DFT results

Within r2SCAN+rVV10, the (100) surface of cubic perovskite CsCaCl3 (Pm-3m) is found to have a surface formation energy of 0.32 J/m². A (100) slab of arsenic pentaselenide (As2Se5) (Fdd2, no. 43) was studied in DFT (r2SCAN), where its surface formation energy equals 0.24 J/m². Within DFT (r2SCAN), ordered Ba0.5Sr0.5Y2O4 (Pmc21, no. 26) is found to have a magnetic moment per atom of 0.00 μ_B/atom. AuSeO3 (P-1, no. 2) was studied in G0W0 with spin-orbit coupling, where its theoretical bandgap energy equals 2.66 eV. Pd2Sn3 (P63/mmc, no. 194) was studied in DFT (r2SCAN), where its theoretical bandgap energy equals 0.00 eV. Within DFT (r2SCAN), Ti2TcCo (Fm-3m, no. 225) is found to have a ΔH_f of -0.51 eV atom⁻¹. Within DFT (r2SCAN), YSc(PO4)2 (I-4m2, no. 119) is found to have a magnetic moment per atom of 0.00 μ_B/atom. Within DFT (r2SCAN), a (201)-oriented La3SnSi surface (Cmmm, no. 65) is found to have a surface formation energy of 0.92 J/m².